Calculations on Cu1 K4 O2 Rb1 Se1 (P4/mmm, #123) with r²SCAN+rVV10 yield a formation energy of -1.2 eV per atom.

Calculations on Ag2 Br8 K1 Sb1 (P-1, #2) with r²SCAN+rVV10 yield a mean Bader basin volume (K) of 23.3 Å³, a mean Bader basin volume (Ag) of 21.7 Å³, a mean Bader basin volume (Sb) of 17.8 Å³ and a mean Bader basin volume (Br) of 35.2 Å³.

With DFT-r2SCAN, we obtain for the Pd-Pt-Bi compound PdPt2Bi (Imma, #74) a nearest neighbours (Pt–Pt) of 2.79 Å, a nearest neighbours (Pd–Pt) of 2.80 Å and a nearest neighbours (Pd–Bi) of 2.81 Å.

Calculations on the Ba-Ni-Ga compound Ba2Ni2Ga (R-3m, #166) with r²SCAN+rVV10 yield an absorption of a small sphere in water (400 to 700 nm) of 25 μm²/μm³ and an absorption of a small sphere in water (700 to 1350 nm) of 8.5 μm²/μm³.